{"compound": "Al6CuNi2Pt", "space_group": "No. 156", "method": "PET-OMat-S (machine-learned potential)", "lowest optical phonon at the zone centre (negative if imaginary) [cm⁻¹]": 82.77}